First-principles data

DFT-r2SCAN predicts that TaVGe (P4/nmm) has an ε$_2$ at 3 eV excluding the intraband (Drude) term of 18 and an ε$_2$ at 5 eV excluding the intraband (Drude) term of 8.4.